Computed values

crystal & case & theory & remark & core-level Cu 2p3/2 binding energy (from the Fermi level, calibrated to one measured line) [eV] & core-level Cu 2p3/2 binding-energy shift (relative to the substrate's own line) [eV] & initial-state part of the Cu 2p3/2 shift (relative to the substrate's own line) [eV] & final-state (screening) part of the Cu 2p3/2 shift (relative to the substrate's own line) [eV] \\
\hline
adsorbate-free Cu(111) & surface Cu atom (bonded to 9 Cu, and to Cl and Hf of the adsorbate; 0.1 Å above the adsorbate-free surface's top heavy atom; one of 3 alike) beside intact adsorbed HfCl4, adsorbate coverage of 1.14 per nm² & r2SCAN ΔSCF on r2SCAN+rVV10 geometries & its lab check passed, but had no case like this & 932.63 & -0.18 & -0.23 & 0.05 \\